First-principles data

Task: estimate the r²SCAN result for Mg2CuZn2 intermetallic (Pmmn, #59).
Answer: E_f -0.09 eV per atom

Q: What does r²SCAN give for La2AuIn (P4/mmm)?
A: The D(EF) with spin-orbit interaction is 0.77 per eV per atom.